Calculated properties

third intermediate in the aqueous cleavage of the Ti-N bond of Ti(OH)3-NHTi(OH)3 (a cluster model of the oxidised surface of a nitride of Ti) by HO2⁻ (keeping its O-O bond), 3 further explicit waters, etchant at 1 mol/L, a path on which the metal first binds the new group; at this point: with the bond whole and a new group other than water on the metal by ωB97M-V/SMD//B3LYP-D4 → bond order (Wiberg) of the Ti–N linkage to the departing fragment 0.46, q_IAO(central Ti) 1.43 e, net atomic charge of the leaving N from IAO population analysis -0.94 e